Ni5Pt6Ge (Immm), (123) surface, slab: large / RPBE / adsorption energy of C by RPBE 2.13 eV
CdAsP (001) (P4_32_12) / RPBE / adsorption energy of C by RPBE 4.24 eV